First-principles data

## zinc-blende GeSi (F-43m), Ce on Ge's site
DFT-HSE06 results
distance between Ce and its nearest neighbor Si in the 0 charge state: 2.78 Å
displacement of Ce from the lattice site in charge state 0: 1.20 Å